First-principles data

Calculations on the (11-20) surface of Hf2ZrVN4 [R3m] (4.7 Å film) with DFT-r2SCAN yield a surface energy of 2.75 J/m².
With optB88-vdW, we obtain for the neutral Ca<sub>i</sub> defect in Al<sub>4</sub>Ga<sub>3</sub>AgCa<sub>2</sub> [P-4m2, No. 115] (vs. pure elements, 30 atoms/cell) (remark: doubtful: it includes the strain energy of another functional's geometry) a formation energy of 2.71 eV.